Simulation summary

crystal  space group  system  method  result
ZrAuAgZn  Imm2  -  r2SCAN meta-GGA  density of states within about 0.4 eV of the Fermi level 0.385 states/eV per atom; highest zone-centre vibration of the computed cell 193.2 cm⁻¹
Ti<sub>3</sub>Ta<sub>2</sub>NbC<sub>6</sub>  P-3m1  -  DFT (PBEsol)  density of states within about 0.4 eV of the Fermi level 0.297 states/eV per atom; shear modulus (Hill average) 214.8 GPa; Young's modulus (Hill average) 520.0 GPa; elastic constant C11 580.7 GPa; elastic constant C12 152.0 GPa; elastic constant C13 171.0 GPa
Sn<sub>7</sub>Ge<sub>3</sub>PbSi  P3m1  -  DFT (PBEsol)  density of states within about 0.4 eV of the Fermi level 0.111 states/eV per atom
RuTe2  Pa-3  at 3 GPa  DFT-LDA  density of states within about 0.4 eV of the Fermi level 0.581 states/eV per atom; shear modulus (Hill average) 86.21 GPa; Young's modulus (Hill average) 217.9 GPa; elastic constant C11 308.1 GPa; elastic constant C12 76.64 GPa; elastic constant C44 70.69 GPa
SrCaPt2Ge2Si4  Amm2  -  r2SCAN-L  density of states within about 0.4 eV of the Fermi level 0.313 states/eV per atom
NbHf<sub>5</sub>C<sub>6</sub>  P-3m1  -  DFT-LDA  density of states within about 0.4 eV of the Fermi level 0.214 states/eV per atom
NbS<sub>2</sub>  C2/m  -  rVV10  density of states within about 0.4 eV of the Fermi level 0.556 states/eV per atom; highest zone-centre vibration of the computed cell 376.5 cm⁻¹
La<sub>2</sub>Zn<sub>2</sub>GeSn  Amm2  -  DFT (PBEsol)  density of states within about 0.4 eV of the Fermi level 0.635 states/eV per atom